r2SCAN+D3(BJ)-ATM predicts that RbSr2TaO5 in Immm has a mean electronic relative permittivity of 3.672 and a long-wavelength refractive index (mean over directions) of 1.916. PBEsol gives Ag4 As1 O12 P1 Ta2 in P1, No. 1 a mean electronic relative permittivity of 4.432 and a long-wavelength refractive index (mean over directions) of 2.105. r2SCAN gives In1 N4 Sc1 Y2 in Cmmm, No. 65 (+2.4% biaxial strain in the (001) plane, other dimensions held) (remark: doubtful) a mean electronic relative permittivity of 8.791 and a long-wavelength refractive index (mean over directions) of 2.965. PBEsol gives In1 Na1 O2 in I4̄2d, No. 122 (remark: doubtful: it relaxed to a cell whose proportions differ from the given one's by over 8%) a mean electronic relative permittivity of 3.800 and a long-wavelength refractive index (mean over directions) of 1.949. PBEsol predicts that wurtzite CdTe (-0.75% biaxial strain in the (11-20) plane) (remark: doubtful) has a mean electronic relative permittivity of 8.859 and a long-wavelength refractive index (mean over directions) of 2.976. When unstrained CdTe (F-43m) is measured, the refractive index is 2.67 (infrared). When unstrained CdTe (phase not stated) is measured, the electronic permittivity is 7.2 (80 K). r2SCAN+D3(BJ) gives LiNbO3-type ZnGeO₃ in R3c, No. 161 a mean electronic relative permittivity of 4.293, a long-wavelength refractive index (mean over directions) of 2.072 and a birefringence (extraordinary less ordinary index) of -0.025. r2SCAN+D3(BJ)-ATM gives ordered CdSe₀.₅Te₀.₅ in P4̄m2, No. 115 (remark: doubtful) a mean electronic relative permittivity of 7.129 and a long-wavelength refractive index (mean over directions) of 2.670. r2SCAN predicts that Rb2 S1 Sb2 Te3 in P1, No. 1 has a mean electronic relative permittivity of 6.400 and a long-wavelength refractive index (mean over directions) of 2.530.